We ran PBEsol (partly with r²SCAN force constants) + T-matrix and Boltzmann transport on indium-site titanium (TiIn) in rhombohedral zinc indium gallium oxide ZnInGaO4 (space group R3m, #160) (modeled as ordered, q = +1 defects at 1E20/cm³, no phonon scattering by electrons or holes) (remark: the same calculation in r2SCAN missed its lab check on dopants that give free carriers; the defect's scattering is probably a little low; the change in the bonds probably reaches beyond the atoms calculated; the real, disordered material conducts heat much less well) and found that its mean phonon-defect scattering rate at 0.5 THz (force-constant perturbation only) is 0.0071 ns⁻¹, its mean phonon-defect scattering rate at 1 THz (force-constant perturbation only) is 0.10 ns⁻¹, its mean phonon-defect scattering rate at 1.5 THz (force-constant perturbation only) is 0.71 ns⁻¹, its mean phonon-defect scattering rate at 2 THz (force-constant perturbation only) is 7.5 ns⁻¹, its mean phonon-defect scattering rate at 3 THz (force-constant perturbation only) is 45 ns⁻¹ and its mean phonon-defect scattering rate at 4 THz (force-constant perturbation only) is 48 ns⁻¹.